{"formula": "orthorhombic AsIn2Sb", "sg": "Pmc2_1", "case": "(110)-oriented surface, film 7.7 angstroms in thickness", "xc": "r²SCAN", "ionization potential [eV]": 5.0}
{"formula": "monoclinic S3Se5Sn3V", "sg": "Pm", "case": "nanosheet, thickness of 2 layers", "xc": "rVV10", "cleaving energy [J/m2]": 0.4}
{"formula": "orthorhombic AsCu3S4", "sg": "Pmn2_1", "case": "point defect Te_Cu (site 2 of 2), 1/12 substitution", "xc": "r²SCAN", "density of states N(E) averaged over approximately EF ± 0.4 eV [states/eV per atom]": 0.267}
{"formula": "Ti6C2N", "sg": "P42/mnm", "xc": "LDA", "density of states N(E) averaged over approximately EF ± 0.4 eV [states/eV per atom]": 0.648}
{"formula": "orthorhombic CoNi", "sg": "Pnma", "xc": "PBEsol", "computed Eg [eV]": 0.0}
{"formula": "monoclinic AlGa4In", "sg": "C2/m", "case": "(010)-oriented surface, film 9.6 angstroms in thickness", "xc": "HSE06", "remark": "doubtful: it includes the strain energy of another functional's geometry", "surface energy γ [J/m2]": 0.4}
{"formula": "AgAlO2", "sg": "Pna21", "case": "Zn substituting for Al, 1 in 8", "xc": "r²SCAN", "total spin moment per cell [μ_B]": 1, "largest local spin magnetic moment μ_spin [μ_B]": 0.108}
{"formula": "cubic strontium scandate (SrSc2O4)", "sg": "Fd-3m", "case": "neutral point defect V_Sr, relative to the pure elements, supercell of 56 atoms", "xc": "MACE-MPA-0 (machine-learned potential)", "formation energy [eV]": 7.4}
{"formula": "tetragonal Fe5Ni2Pd2Pt", "sg": "P4mm", "case": "point defect Co_Fe (next to 4 Fe, 4 Ni and 4 Pd), x_Co = 10%", "xc": "PBEsol", "density of states N(E) averaged over approximately EF ± 0.4 eV [states/eV per atom]": 0.822, "spin polarization near the Fermi level [%]": -52.16, "total spin moment per cell [μ_B]": 31.38, "largest local spin magnetic moment μ_spin [μ_B]": 2.903}
{"formula": "SrMg2Au4Al", "sg": "R-3m", "xc": "vdW-DF-C09", "density of states N(E) averaged over approximately EF ± 0.4 eV [states/eV per atom]": 0.355}
{"formula": "rhombohedral C4Ta3Ti5", "sg": "R3m", "case": "neutral point defect V_Ti (site 3 of 3), 24-atom supercell", "xc": "r2SCAN+SOC", "remark": "doubtful: the average over energy may be far from the value at the Fermi level itself, and can even change the other way", "density of states N(E) averaged over approximately EF ± 0.4 eV [states/eV per atom]": 0.562}
{"formula": "tetragonal GeNbTi", "sg": "I4/mmm", "case": "(100)-oriented surface, film 11.2 angstroms in thickness", "xc": "HSE06", "computed Eg [eV]": 0.0}
{"formula": "triclinic Ga5Rh2", "sg": "P-1", "case": "neutral point defect V_Ga (9-fold site), supercell of 28 atoms, under rhodium-rich conditions", "xc": "r2SCAN+SOC", "remark": "doubtful: it includes the strain energy of another functional's geometry", "formation energy [eV]": 1.0}
{"formula": "tetragonal Mn2P2Zr", "sg": "I4/mmm", "xc": "MACE-MPA-0 (machine-learned potential)", "remark": "doubtful: it relaxed to a cell whose proportions differ from the given one's by over 8%", "volume per atom [A^3/atom]": 13}
{"formula": "tetragonal CuMg4Pd5", "sg": "P4/mmm", "xc": "HSE12", "computed Eg [eV]": 0.0}
{"formula": "cubic AlCoCuIr", "sg": "F-43m", "xc": "HSE06", "density of states N(E) averaged over approximately EF ± 0.2 eV [states/eV per atom]": 0.295, "spin polarization near the Fermi level [%]": -22.96, "largest local spin magnetic moment μ_spin [μ_B]": 1.814}
{"formula": "hexagonal Mo2SSe2Te", "sg": "P-6m2", "case": "neutral point defect V_S, relative to the pure elements, supercell of 36 atoms", "xc": "MACE-MPA-0 (machine-learned potential)", "remark": "doubtful: it includes the strain energy of another functional's geometry", "formation energy [eV]": 2.7}
{"formula": "MgTiZn2", "sg": "Fm-3m", "xc": "PET-MAD-S 1.6 (machine-learned potential)", "Voigt–Reuss–Hill shear modulus [GPa]": 36.35, "Hill Young's modulus EH [GPa]": 94.26, "elastic stiffness c11 [GPa]": 101.4, "elastic stiffness c12 [GPa]": 65.11, "elastic stiffness c44 [GPa]": 57.73, "ν (Hill average)": 0.296}
{"formula": "YRh2As2", "sg": "P4/nmm", "case": "neutral Y vacancy, 30-atom cell, from the pure elements", "xc": "PET-OMAD-S (machine-learned potential)", "formation energy [eV]": 3.8}
{"formula": "tetragonal AlGa3La2Pt4", "sg": "P-4m2", "case": "neutral point defect Pt_Ga (4-fold site), 30-atom supercell", "xc": "r²SCAN", "density of states N(E) averaged over approximately EF ± 0.4 eV [states/eV per atom]": 0.598}
{"formula": "Sr5Ga2Al3Sn", "sg": "P-6m2", "case": "neutral Al vacancy, 33-atom cell, from the pure elements", "xc": "PBEsol", "formation energy [eV]": 1.7}
{"formula": "orthorhombic Al4Ca2IrPt3", "sg": "C222", "xc": "r²SCAN", "length of lattice vector a [Å]": 5.985, "lattice constant b [Å]": 5.987, "unit cell dimension c [Å]": 10.27}
{"formula": "tetragonal Rh2SiTi", "sg": "I4/mmm", "case": "neutral point defect V_Ti, relative to the pure elements, supercell of 32 atoms", "xc": "r2SCAN+rVV10", "formation energy [eV]": 2.6}
{"formula": "In5P3S3", "sg": "Pmm2", "xc": "PBEsol", "volume per atom [A^3/atom]": 26}
{"formula": "PdNiGe2", "sg": "P21/m", "xc": "MACE-MPA-0 (machine-learned potential)", "volume per atom [A^3/atom]": 15}
{"formula": "orthorhombic CuGdO3", "sg": "Pnma", "case": "(100)-oriented surface, film 6.2 angstroms in thickness", "xc": "r²SCAN", "largest local spin magnetic moment μ_spin [μ_B]": 6.918}
{"formula": "tetragonal AlCo8Ni6Ru", "sg": "I4/mmm", "xc": "PBEsol", "ΔE_mix vs. P4/mmm Ni3Co4Al and P4/mmm Ni3Co4Ru [meV atom⁻¹]": -9.450}
{"formula": "cubic Laves phase Al2Sc", "case": "neutral point defect C_i, 24-atom supercell", "xc": "r²SCAN", "greatest distance moved by any host atom [Å]": 0.293}
{"formula": "rhombohedral BaPtSrZn", "sg": "R3m", "case": "(11-20)-oriented surface, film 6.7 angstroms in thickness", "xc": "SevenNet-0 (machine-learned potential)", "surface energy γ [J/m2]": 0.4}
{"formula": "trigonal vanadium trichloride (VCl3)", "sg": "P-31m", "xc": "SevenNet-l3i5 (machine-learned potential)", "remark": "doubtful: it includes the strain energy of another functional's geometry", "formation energy per atom [eV per atom]": -1.3, "experimental value": "VCl3 (R-3): formation enthalpy = -134 kcal/mol (298 K)"}
{"formula": "hexagonal Fe3SiY2", "sg": "P6_3/mmc", "xc": "PBEsol", "remark": "without LO-TO splitting", "maximum zone-center phonon frequency (no LO-TO splitting) [cm⁻¹]": 295}
{"formula": "orthorhombic Hf2SSe3", "sg": "Pmn2_1", "case": "nanosheet, 1L", "xc": "r2SCAN+D3(BJ)", "cleaving energy [J/m2]": 0.3}